Simulation summary

formula & space group & system & measured & functional & computed Eg (direct) [eV] \\
\hline
SrPbSnTiO₆ & I4̄, No. 82 & +0.75% biaxial strain in the (100) plane & - & HSE06 & 4.315 \\
TiSn₃S₇Se & P3m1, No. 156 & -2.4% uniaxial strain along [1-100] & - & HSE06 & 0.751 \\
cinnabar-type HgSe & P3221 & - & HgSe (F-43m): band gap = 0.0 eV (zero-gap material) & LDA (VWN) & 0.658 \\
Li₂TaNbO₆ & R3, No. 146 & +2.4% biaxial strain in the (0001) plane, other dimensions held & - & HSE06@PBE & 5.486 \\
Hf₂ZrSnO₈ & Pmm2, No. 25 & - & - & PBEsol & 2.579 \\
InAlN₂ & P6̄m2, No. 187 & at 16 GPa & Al0.5In0.5N (alloy, wurtzite, P63mc): optical gap = 2.56 eV (film, sputtered on sapphire, degenerate n-type 10^20-10^21 cm-3, Burstein-Moss shifted) & LDA & 1.831 \\
MgCdHF3 & Cmcm & +1.5% biaxial strain in the (001) plane, other dimensions held & - & PBEsol & 4.340 \\
Ag₃BO₃ & R3̄c, No. 167 & -0.75% biaxial strain in the (0001) plane & - & PBE & 0.942 \\
CsGeCl3 & R3m & - & - & GW (G₀W₀@PBE) & 2.518 \\
Al₇Te₁₀ & R32, No. 155 & -1% biaxial strain in the (10-10) plane & - & HSE06@PBE & 2.198 \\
Ca3SiSe & Imma & -3% biaxial strain in the (001) plane, other dimensions held & - & HSE06@PBE & 0.953 \\
CrO₃ & Ama2, No. 40 & -0.8% biaxial strain in the (010) plane & unstrained CrO3 (Ama2): optical gap = 2.0 eV & LDA & 1.942 \\
Sc₄InN₅ & R3̄m, No. 166 & +1.6% biaxial strain in the (0001) plane & - & r2SCAN+rVV10 & 1.920 \\
YScGaN₃ & P3m1, No. 156 & - & - & PBEsol0 & 3.646 \\
Y₂InN₃ & P3̄m1, No. 164 & - & - & HSE06+D3(BJ)-ATM & 3.055 \\
PbSiCl6 & P312 & +1.5% shear strain between [11-20] and [0001] & - & HSE06@PBE & 4.755 \\